Simulation summary

WC run on tetragonal Ag4Y3Ca [#123] finished: density of states within about 0.4 eV of the Fermi level = 0.739 states/eV per atom
PET-OMat-S (machine-learned potential) run on stannite-type ZnCu2SiTe4, Ir incorporated on the Zn sublattice (Ir_Zn), 1 out of 4 finished: substitution energy = 1.96 eV